Computed values

formula, symmetry, case, functional, remark, result
Pt3Ni3Ti4, #12, 2:2 superlattice, DFT (r2SCAN), -, average DOS within approximately ±0.4 eV of the Fermi level 0.659 states/eV per atom
Cu2C2N2SeS, #6, 1:1 superlattice, PET-OMAD-S (machine-learned potential), -, E_f 0.22 eV atom⁻¹
Hf2MgC, #166, -, OFR2, -, average DOS within approximately ±0.4 eV of the Fermi level 0.443 states/eV per atom
Al4NiPt2Co, #47, -, PBEsol+DMFT, -, maximum PM-phase persistent d-shell moment 0.403 μB; largest instantaneous d-shell moment m_inst 1.353 μB; quasiparticle mass enhancement factor m*/mb 1.397
Bi2Cd2SrBaH2, #99, 1:1 superlattice, M08-SO, doubtful, 589 nm extinction coefficient 0.000
B19 AuTi, -, -, AM05, -, net spin moment 0.20 μB/atom
ZrScP2, #166, -, DFT (r2SCAN), -, a-axis lattice constant 3.742 Å; lattice parameter c 18.42 Å; mass per unit volume 4.420 g/cm^3; nearest-neighbor distance averaged over all atoms 2.649 Å; average distance from Sc to its 6 nearest neighbors 2.647 Å
NiPt2Pd2Fe3, #129, 2:2 superlattice, DFT (PBEsol), -, E_f -0.12 eV atom⁻¹